Calculated properties

BEEF-vdW run on LiAuSe [Cmcm] (remark: doubtful: it relaxed to a cell whose proportions differ from the given one's by over 8%) finished: bulk elastic modulus = 23 GPa
hybrid DFT (HSE06) run on tetragonal B3Cr5 [No. 140], +3.38% [001]/[100] shear strain finished: calculated energy gap = 0.0 eV; vs expt.: unstrained B3Cr5 (I4/mcm): band gap 0 eV (metallic, no gap)
DFT-PBEsol run on tetragonal CuIn3S2Sb2 [No. 115] finished: E_form = -0.2 eV per atom
DFT-PBEsol run on Ti2WAl2 [C2/m] finished: bulk elastic modulus = 144 GPa
hybrid DFT (HSE06) run on trigonal Cd5HgSe4Te2 [No. 156] finished: calculated min. direct gap = 0.578 eV
DFT (r2SCAN) run on orthorhombic HfMoV4 [No. 65], with the lattice vectors of TiV4Mo finished: mean nearest-neighbor separation = 2.519 Å, average Hf-site bond length (14 nearest neighbors) = 2.872 Å
SG4 run on ZrTi3O8 [Pm], -1.2% uniaxial strain along [010] finished: hole effective mass mh* harmonically averaged over directions = 1.557 m₀, energy difference ΔE with respect to the unstrained lattice = 1.791 meV atom⁻¹, stress along the uniaxial loading direction (positive for tension) = -3.671 GPa
HSE06+D3 run on cubic Xe (xenon) [No. 225], under 4 GPa pressure finished: calculated min. direct gap = 7.694 eV, hole effective mass mh* harmonically averaged over directions = 0.807 m₀; vs expt.: Xe (solid, Fm-3m) at ambient pressure: band gap 9.3 eV (55 K)
HSE12s run on Zr2S2SeTe [Pm] finished: calculated min. direct gap = 0.749 eV
hybrid DFT (HSE06) run on orthorhombic B6CNa [No. 38], under biaxial strain of +3% in the (001) plane, other dimensions fixed finished: conduction-band effective mass = 0.35 m₀
evGW0@PBEsol run on rhombohedral Ag3AsK3Sb [No. 160], under 6 GPa pressure finished: calculated energy gap = 1.2 eV
DFT-PBEsol run on trigonal C2SiV [No. 156], -1% uniaxial strain parallel to [11-20] finished: cell volume per atom = 11 Å^3/atom